First-principles data

Q: What does DFT-LDA give for orthorhombic Pt2Ag3Au3 [Fmmm]?
A: The mean atomic volume is 16 Å^3/atom.

In the lab, In0.5Al0.5N (alloy, wurtzite, P63mc) shows an optical gap of 2.56 eV (film, sputtered on sapphire, degenerate n-type 10^20-10^21 cm-3, Burstein-Moss shifted).
Q: What does DD-PBE0 give for trigonal ordered In0.5Al0.5N [P3m1]?
A: The theoretical bandgap is 2.1 eV.

Q: What does DFT-LDA give for rhombohedral Pb3Sn2S2Se3 [R3m]?
A: The softest optical mode frequency at q = 0 (negative if unstable) is 31.14 cm^-1.

Q: What does optB88-vdW give for tetragonal Sr2Mg2SiGe [P4mm]?
A: The density of electronic states g(E) within roughly 0.2 eV on either side of the Fermi level is 0.098 states/eV per atom.